| Formula | Space group | Case | Functional | Remark | Result |
|---|---|---|---|---|---|
| InGaZnO4 with an amorphous structure | - | O atom (bonded to 2 Ga and 1 Zn; 3.43 Å from the defect) at an O vacancy holding one H (charge +1; as H on metal; the missing O was bonded to 2 Ga and 1 Zn; nearest metals Ga at 1.9 Å, Zn at 2.4 Å, Ga at 2.9 Å, Ga at 3.0 Å and In at 3.5 Å) | DFT (r2SCAN) | such values missed their lab check; a learned potential made the glass | C_Q (e²qQ/h) of ¹⁷O 6.13 MHz; electric field gradient asymmetry parameter 0.33 |
| a (111) superlattice of perovskite SrTiO3 and SrSnO3 | - | 3 and 1 cation planes in turn, stress-free, space group C2/m, pseudocubic axes a ≤ b ≤ c, single domain at 0 K and fixed strain | r2SCAN+rVV10 with PBEsol's Born charges and ε∞ | this method missed its lab check; omits the quantum motion that keeps real SrTiO3 non-polar | dielectric constant perpendicular to the layers from a finite difference between ±1 MV/cm 57.5; out-of-plane polarisation induced by a field of 1 MV/cm 5.00 μC cm⁻²; volumetric energy density on charging to 1 MV cm⁻¹ perpendicular to the layer planes 2.49 J/cm³ |
| diamond-cubic Ge | Fd-3m | Te on Ge's site, with the pure elements as reservoirs | rev-vdW-DF2 with HSE06 band edges | an unsure finite-size correction; not checked against measurements | formation energy for E_F in the middle of the band gap 1.80 eV; ground-state defect charge for E_F − E_V = E_g/2 2 e |
| Zn impurity at the bcc-Mo Σ13(510)[001] STGB | - | 1 solute atom per 0.76 nm² | DFT (PBEsol) | only its sign in r2SCAN was checked against measurements | change in Griffith work of interfacial separation per solute atom (Rice-Wang, negative if embrittling), solute at the energetically preferred site on either fracture surface -1.23 eV |